First-principles data

r²SCAN+rVV10 gives an MFM capacitor of tetragonal (P4mm) PbZr0.5Ti0.5O3 (001) with its Co-terminated CoAl(001) top and bottom electrodes shorted (16 cation planes thick, ending in (Zr,Ti)O2 below and PbO above, ordered alloy, CsCl-type CoAl strained to fit the film, abrupt single-domain model, polarized away from the top interface, at the interface that the polarization points toward) (remark: not checked against measurements) an areal density of contacts from the film's Zr to the electrode's Co of 12.6 per nm², a shortest length of contacts from the film's Zr to the electrode's Co of 2.64 Å, a mean length of contacts from the film's Zr to the electrode's Co of 2.65 Å, an areal density of contacts from the film's Zr to the electrode's Al of 3.1 per nm², a shortest length of contacts from the film's Zr to the electrode's Al of 3.01 Å and a mean length of contacts from the film's Zr to the electrode's Al of 3.01 Å.